First-principles data

| compound | system | method | remark | reaction enthalpy at 298 K [eV] |
|---|---|---|---|---|
| reaction Rh(acac)(cod)(g) + 63/2 O3(g) → Rh(s) + 11 CO2(g) + 2 CO(g) + 63/2 O2(g) + 19/2 H2O(g) | acac: acetylacetonate, cod: 1,5-cyclooctadiene | ωB97M-V with measured sublimation enthalpies | this method missed its lab check | -126.49 |
| the reaction Ru(CH2CHCHCH2)(PhEt)(g) + 8 H2(g) → Ru(s) + 4 C2H4(g) + 4 CH4(g) | PhEt: ethylbenzene | ωB97M-V with measured sublimation enthalpies | this method missed its lab check | -3.71 |
| MoF5(g) + 13/4 SiH3N(CH3)2(g) → MoSi2(s) + 5/4 SiF4(g) + 13/4 CH3NCH2(g) + 13/2 H2(g) | - | ωB97M-V with measured sublimation enthalpies and rev-vdW-DF2's formation energy of the solid | this method missed its lab check | -4.43 |
| reaction Co(tmeda)Cl2(g) + 3 SiH3CH3(g) → CoSi2(s) + tmeda(g) + SiCl2(g) + 3/2 C2H4(g) + 6 H2(g) | tmeda: tetramethylethylenediamine | ωB97M-V with measured sublimation enthalpies and rev-vdW-DF2's formation energy of the solid | this method missed its lab check | 2.20 |
| molybdenum growth via MoOCl3(gas) + 3/2 CH3OH(gas) → Mo(solid) + 3/2 HCHO(gas) + 1/2 O2(gas) + 3 HCl(gas) | - | CCSD(T) with measured sublimation enthalpies | - | 3.27 |
| the reaction Ir(acac)(CO)2(g) + 10 H2O(g) → Ir(s) + 7 CO2(g) + 27/2 H2(g) | acac: acetylacetonate | ωB97M(2) with measured sublimation enthalpies | the same calculation in ωB97M-V missed its lab check | 3.96 |
| reaction Ni(EtCp)2(g) + 3 AlH(CH3)2(g) → NiAl(s) + 2 Al(CH3)3(g) + 2 cyclo[C(CHCH3)CHCHCHCH](g) + 5/2 H2(g) | - | ωB97M-V with measured sublimation enthalpies and rev-vdW-DF2's formation energy of the solid | this method missed its lab check | -0.97 |
| the reaction Co(Me-amd)2(g) → Co(s) + 2 CH3NC(CH3)NCH2(g) + H2(g) | Me-amd: N,N'-dimethylacetamidinate | ωB97M-V with measured sublimation enthalpies | this method missed its lab check | 1.49 |
| reaction 3 IrCp(CO)2(g) + 10 SiH3Cl(g) → Ir3Si5(s) + 3 CpH(g) + 5 SiCl2(g) + 6 CO(g) + 27/2 H2(g) | - | ωB97M-V with measured sublimation enthalpies and rev-vdW-DF2's formation energy of the solid | this method missed its lab check | 3.46 |
| reaction Ir(CH2CHCH2)3(g) + 1/2 [Al(N(CH3)2)3]2(g) → IrAl(s) + 3 CH3CHCH2(g) + 3 HCN(g) + 3 CH4(g) | - | ωB97M-V with measured sublimation enthalpies and rev-vdW-DF2's formation energy of the solid | this method missed its lab check | 0.92 |
| the reaction Sc(acac)3(g) + 6 AlH3(N(CH3)3)(g) → Al3Sc(s) + 3 AlH2(acac)(g) + 6 N(CH3)3(g) + 6 H2(g) | acac: acetylacetonate | ωB97M-V with measured sublimation enthalpies and rev-vdW-DF2's formation energy of the solid | this method missed its lab check | 1.32 |
| reaction Ti(CH3)2Cp2(g) + 3 Al(CH3)3(g) → Al3Ti(s) + 21/5 CpH(g) + 89/10 H2(g) | - | CCSD(T) with measured sublimation enthalpies and rev-vdW-DF2's formation energy of the solid | - | 5.68 |
| reaction Ti(N(CH3)2)4(g) + 2 SiH2Cl2(g) → TiSi2(s) + 4 CH3NCH2(g) + 2 H2(g) + 4 HCl(g) | - | CCSD(T) with measured sublimation enthalpies and rev-vdW-DF2's formation energy of the solid | - | 6.85 |
| reaction Ta(CH3O)5(g) + 2 SiH3N(CH3)2(g) → TaSi2(s) + 2 CH3NCH2(g) + 5 CO(g) + 23/2 H2(g) | - | CCSD(T) with measured sublimation enthalpies and rev-vdW-DF2's formation energy of the solid | - | 9.50 |
| reaction Nb(N(CH3)2)5(g) + 2/3 Si3H8(g) → NbSi2(s) + 5 CH3NCH2(g) + 31/6 H2(g) | - | ωB97M-V with measured sublimation enthalpies and rev-vdW-DF2's formation energy of the solid | this method missed its lab check | 2.89 |
| reaction Ni(Me-amd)2(g) + 3 SiH2I2(g) → NiSi(s) + 2 CH3NC(CH3)NCH2(g) + 2 SiHI3(g) + 3 H2(g) | Me-amd: N,N'-dimethylacetamidinate | ωB97M-V with measured sublimation enthalpies and rev-vdW-DF2's formation energy of the solid | this method missed its lab check | 0.22 |